Calculated properties

Fe1 Nb2 Pt1 Sn2 in I-42d, (100)-plane biaxial strain: -3% by PET-OMat-S (machine-learned potential) → min. optical phonon freq. at Γ (imag. as negative) 87.77 1/cm
La1 Lu1 O6 Y2 in Pm, +1% axial strain along [100] at fixed cross-section by DFT-PBEsol → min. optical phonon freq. at Γ (imag. as negative) 80.01 1/cm, mean electronic dielectric constant ε<sub>∞</sub> 4.636, polarization-averaged long-wavelength refractive index 2.153